formula	case	theory	total magnetization of the cell [μ_B]	maximum local spin moment [μ_B]
PbMn2Br6	I substituting for Br (next to 3 Mn) in a sheet, 1 in 18	GGA-PBEsol	30	4.490